Simulation summary

Task: estimate the GGA-PBEsol result for the (112̄0) surface plane of Ga₂AlAsSb₂ [P3m1, #156] (8.5 Å thick film).
Answer: E_vac − E_CBM 4.10 eV

Q: What does PET-MAD-S 1.6 (machine-learned potential) give for an atomically thin sheet of HfZr₂S₆?
A: The largest normal-mode wavenumber at the simulation cell's Brillouin-zone center is 329.3 cm-1.